{"formula": "Ca2Pd6C", "sg": "Fm-3m", "xc": "r2SCAN", "K_0 [GPa]": 129}
{"formula": "hexagonal PaB12", "sg": "No. 194", "xc": "r2SCAN", "K_0 [GPa]": 239}
{"formula": "rhombohedral HfSnS3", "sg": "No. 148", "xc": "r2SCAN", "K_0 [GPa]": 24}
{"formula": "MAX-phase Zr2GaC", "xc": "r2SCAN", "K_0 [GPa]": 137}